{"formula": "Ge (Fd-3m) with V on 1.56% of the Ge sites (6.8×10²⁰ cm⁻³)", "case": "periodic array of neutral dopants, at the undoped r2SCAN lattice, no spin-orbit coupling, conduction band edge taken at L", "xc": "TASK on r2SCAN geometries", "remark": "not checked against measurements", "mean energy of the majority-spin V d level in the conduction band (above the valence band edge) [eV]": 1.12, "bottom of the majority-spin V d level in the conduction band (above the valence band edge) [eV]": 0.78, "top of the majority-spin V d level in the conduction band (above the valence band edge) [eV]": 1.46, "filling of the majority-spin V d level in the conduction band [%]": 0.0, "share on V of the majority-spin V d level in the conduction band [%]": 52}